magnesium ditelluride (MgTe₂) (Pnnm)
functional: PBEsol on HSE06 bands + spin-orbit coupling
300 K electron mobility averaged over x, y and z: 74.86 cm2/V·s
direction-averaged hole drift mobility at 300 K: 75.84 cm2/V·s

BaNiCuSi (P-6m2)
functional: PBEsol
single-crystal elastic constant C33: 112.7 GPa
single-crystal elastic constant C44: 12.45 GPa
Hill-averaged Poisson ratio: 0.324
aggregate compressional wave velocity V_P: 4.319 km s⁻¹
v_t (polycrystal): 2.204 km s⁻¹
Debye temperature from elastic constants: 271.4 K

YHSSe (P21/m)
functional: PBEsol
atomic volume: 19.8 Å^3/atom

F7 In1 Sc2 (Cmmm)
functional: PBEsol
direction-averaged optical dielectric constant: 3.009
directionally averaged long-wavelength refractive index: 1.735

dichlorodifluoromethane (CCl₂F₂) (Fdd2), at a pressure of 3 GPa
functional: r²SCAN+D3(BJ)
maximum first-shell bond length around fluorine: 1.335 Å
volumetric strain: -17.25 %

Co1 Ti2 (I4/mmm), at a pressure of 8 GPa
functional: PBEsol
remark: without LO-TO splitting
top zone-centre optical mode: 352 cm^-1

Cd1 Pb1 Se4 Sn2 (Pmmm)
functional: PBEsol
atomic volume: 25.8 Å^3/atom

Al2 Ga1 Ni2 V1 (I4/mmm)
functional: PBEsol
aggregate compressional wave velocity V_P: 6.343 km s⁻¹
v_t (polycrystal): 3.283 km s⁻¹
Debye temperature from elastic constants: 472.8 K

Ni1 O2 Pd1 (R-3m), +0.5% biaxial strain parallel to (0001)
functional: MACE-MPA-0 (machine-learned potential)
remark: without LO-TO splitting
top zone-centre optical mode: 524 cm^-1

Au1 H5 K2 (I4mm)
functional: MS2
E_form: -0.16 eV/atom

Cu2 Pd2 Sn1 (I4mm), keeping the Au₂Cu₂Sn lattice
functional: vdW-DF-cx
remark: doubtful: it relaxed to a cell whose proportions differ from the given one's by over 8%
N(E) within ~0.2 eV of E_F: 0.347 states/eV per atom

Ag3 As1 Se4 (P-43m)
functional: HSEsol
theoretical band-gap energy: 0.00 eV

Se2 Te1 (C2)
functional: HSE06+D3
atomic volume: 30.5 Å^3/atom

Hf1 P6 Y4 Zr1 (Cmmm)
functional: HSE06
atomic volume: 20.8 Å^3/atom

Al1 As1 Te2 (R3m)
functional: PBEsol
remark: without LO-TO splitting
top zone-centre optical mode: 240 cm^-1

Pd1 Pt1 Ru1 Ti1 (Pmmm)
functional: r2SCAN
bulk resistivity at room temperature: 21.0 μΩ·cm